Calculated properties

[r2SCAN-D4/SMD//B3LYP-D4] splitting of the Ge–N bond of Ge(OH)3-NHGe(OH)3 (a molecular model of the oxidised surface of germanium nitride) on reaction with H3PO4 in water, 3 further explicit waters, etchant at 1 mol/L, associative path (remark: this method missed its lab check): Gibbs energy of the reactant complex relative to the separated reactants (25 °C) = -5.7 kJ/mol, Gibbs energy of the first transition state relative to the separated reactants (Ge-O forms, 25 °C) = 0.8 kJ/mol, Gibbs energy of the intermediate relative to the separated reactants (adduct, 25 °C) = -28.0 kJ/mol, Gibbs energy of the second transition state relative to the separated reactants (Ge-N breaks, 25 °C) = -8.0 kJ/mol, Gibbs energy of the product complex relative to the separated reactants (25 °C) = -45.3 kJ/mol
[r2SCAN] amorphous indium zinc oxide with an atomic In:Zn ratio of 1:1, O atom (bonded to 4 In; 3.70 Å from the defect) at an O vacancy (charge 0; the missing O was bonded to 3 In and 1 Zn; nearest metals Zn at 1.9 Å, In at 2.1 Å, In at 2.2 Å, In at 2.7 Å and Zn at 3.3 Å) (remark: such values missed their lab check; a learned potential made the glass; the structure isn't a minimum in HSE06; it may ionize in a larger cell): quadrupole coupling C_Q of ¹⁷O = 6.14 MHz, field-gradient asymmetry η = 0.45
[r2SCAN] bcc Mo(110)/Si/bcc Mo(110) junction with 12.5 Si atoms per nm², listed from the bottom up, close-packed rows parallel (remark: this method missed its lab check; an idealized interface; the parted faces rebuild; a lower structure may exist): work of separation (at the weakest cut) = 3.55 J/m²
[optB88-vdW//PBE0-D3(BJ)] gas-phase reaction Ru(chd)(CO)3 → Ru(chd)(CO)2 + CO, chd: 1,3-cyclohexadiene (remark: the same calculation in ωB97M-V missed its lab check): reaction enthalpy at 298 K = 170.0 kJ/mol
[r2SCAN+rVV10] Ge_Al at the 180° (10-10) domain wall in wurtzite AlN, the zigzag inversion boundary IDB*, charge +1, one defect per 185 Å² of wall, wall moving held flat (remark: not checked against measurements; uncorrected for its images' field, which can attract the wall): barrier for the wall to step through the defect (easier direction) = 6.050 eV, barrier for the wall to step through the defect (harder direction) = 6.181 eV, highest overall climb for the wall to pass the defect (easier direction) = 6.168 eV, highest overall climb for the wall to pass the defect (harder direction) = 6.185 eV
[LAK ΔSCF on r2SCAN geometries] reduced-density amorphous InGaZnO4 (ρ = 5.24 g cm⁻³), O atom (of those within 4 Å) whose 1s level changes most at an O vacancy holding one H (charge -1; with two electrons trapped on metals) (remark: not checked against measurements; a learned potential made the glass; some sites may ionize in a larger cell; some sites include a lasting rearrangement of the glass; most sites are probably less stable than at charge +1): scatter (1σ) of the core-level O 1s binding-energy shift (over 24 sites) = 0.41 eV
[scalar-relativistic LDA] isolated neutral Ni–Xe atom pair, lowest electronic state found, head-on collision, by centre-of-mass energy (remark: not checked against measurements): distance of closest approach (at 1000 eV) = 0.631 Å, distance of closest approach (at 3000 eV) = 0.4537 Å
[r2SCAN-D4//ωB97X-D3(BJ)] the gas-phase ion-pair formation e⁻ + InH(OH) → InH⁺ + OH⁻ + e⁻ (remark: not checked against measurements): thermochemical threshold energy at 0 K = 8.83 eV